{"compound": "MgHfNi2Bi2 (110)", "space_group": "I-42d", "system": "8.7 Å thick", "method": "rev-vdW-DF2", "electron work function [eV]": 4.15}
{"compound": "CoAsS (010)", "space_group": "Pmn2_1", "system": "4.5 Å thick", "method": "HSE06 hybrid DFT", "remark": "doubtful", "electron work function [eV]": 4.74}
{"compound": "CaRhBi (100)", "space_group": "Pnma", "system": "14.6 Å thick", "method": "HSEsol", "remark": "doubtful: this k-mesh is coarse for a metal", "electron work function [eV]": 4.16}
{"compound": "Ti5In4Ga", "space_group": "P4/mmm", "system": "(110) surface, 6.2 Å film", "method": "r2SCAN meta-GGA", "electron work function [eV]": 4.18}
{"compound": "V3W3N4", "space_group": "P4mm", "system": "(110) surface, 4.1 Å film", "method": "r²SCAN+SOC", "electron work function [eV]": 3.58}
{"compound": "VNi2Ge", "system": "(010) film, about 8 Å thick (on the ordered crystal's own axes), with Co for the outermost Ni", "method": "DFT (PBEsol)", "electron work function [eV]": 4.67}
{"compound": "BaInGa2Ge (100)", "space_group": "C2", "system": "7.2 Å thick", "method": "mBEEF", "electron work function [eV]": 3.82}
{"compound": "IrAl3 (100)", "space_group": "P4_2/mnm", "system": "6.5 Å thick", "method": "r²SCAN+D3(BJ)", "electron work function [eV]": 4.45}
{"compound": "LaAuZn2Ge (100)", "space_group": "I4mm", "system": "6.3 Å thick", "method": "DFT (PBEsol)", "remark": "doubtful: the cell's symmetry or starting geometry may have kept it from a lower structure", "electron work function [eV]": 3.89}
{"compound": "ZrPd2Sb (10-10)", "space_group": "P6_3/mmc", "system": "11.5 Å thick", "method": "r2SCAN meta-GGA", "electron work function [eV]": 3.82}
{"compound": "V5Al2", "space_group": "C2/m", "system": "(001) surface, 19.9 Å film", "method": "DFT (PBEsol)", "electron work function [eV]": 3.70}
{"compound": "CuZnBi", "space_group": "F-43m", "system": "(110) surface, 10.9 Å film", "method": "DFT-LDA", "electron work function [eV]": 4.55}